First-principles data

DFT (LDA) run on half-Heusler HfCoBi (remark: doubtful) finished: harmonic mean of the directional hole effective masses = 0.411 m0
DFT-PBEsol run on Cd2HgAsI3 [Pm] finished: harmonic mean of the directional hole effective masses = 0.446 m0, G_VRH = 6.20 GPa, Young's modulus (Voigt–Reuss–Hill average) = 16.30 GPa, Poisson's ratio (Hill) = 0.315, polycrystalline longitudinal sound velocity = 2.023 km/s, transverse elastic wave velocity in the polycrystal = 1.052 km/s
SCAN run on CdMg5S4Te2 [P3m1] finished: harmonic mean of the directional hole effective masses = 0.516 m0
TASK run on ordered Mg0.8Hg0.2Se0.4Te0.6 [Imm2] finished: harmonic mean of the directional hole effective masses = 0.618 m0
optB88-vdW run on CsRb2Ir3Se6 [Cm] finished: harmonic mean of the directional hole effective masses = 0.877 m0
WC run on YScIn2N4 [P2/m] (remark: doubtful) finished: harmonic mean of the directional hole effective masses = 0.419 m0
OFR2 run on AgCd2AlSe4 [I-42m] finished: harmonic mean of the directional hole effective masses = 0.372 m0
DFT-r2SCAN run on ordered Sc0.5In0.5N [R-3m] finished: harmonic mean of the directional hole effective masses = 0.422 m0
WC run on Pb3S2Se [C2/c] (remark: doubtful) finished: harmonic mean of the directional hole effective masses = 0.113 m0
DFT-PBEsol run on CsKNa2S2 [P4mm] finished: harmonic mean of the directional hole effective masses = 1.292 m0, G_VRH = 10.57 GPa, Young's modulus (Voigt–Reuss–Hill average) = 27.67 GPa, elastic stiffness constant C11 = 44.65 GPa, elastic stiffness constant C12 = 7.96 GPa
DFT-r2SCAN run on Ag3NbS4 [I-43m] finished: harmonic mean of the directional hole effective masses = 1.018 m0
DFT-r2SCAN run on Pb3ZnS3Te [R3m] finished: harmonic mean of the directional hole effective masses = 0.492 m0
rVV10 run on TeAsF [P3m1] (remark: doubtful: it relaxed to a cell whose proportions differ from the given one's by over 8%) finished: harmonic mean of the directional hole effective masses = 0.348 m0, G_VRH = 19.91 GPa, Young's modulus (Voigt–Reuss–Hill average) = 52.14 GPa, elastic stiffness constant C11 = 102.7 GPa, elastic stiffness constant C12 = 38.21 GPa
WC run on KN3 [R-3m] finished: harmonic mean of the directional hole effective masses = 2.140 m0, G_VRH = 4.52 GPa, Young's modulus (Voigt–Reuss–Hill average) = 12.52 GPa, elastic stiffness constant C11 = 21.90 GPa, elastic stiffness constant C12 = 10.68 GPa
r2SCAN+D3(BJ)-ATM run on ordered Mg0.2Zn0.8Se0.8Te0.2 [Cm] (remark: doubtful) finished: harmonic mean of the directional hole effective masses = 0.345 m0
optB86b-vdW run on NaCd2GaO4 [I-42m] finished: harmonic mean of the directional hole effective masses = 0.598 m0